First-principles data

| Crystal | Space group | Theory | Total magnetic moment per atom [μB/atom] |
|---|---|---|---|
| Pd3Sc | Fm-3m, no. 225 | r²SCAN+rVV10 | 0.00 |
| MnIrB | Pmc21 | r2SCAN meta-GGA | 0.15 |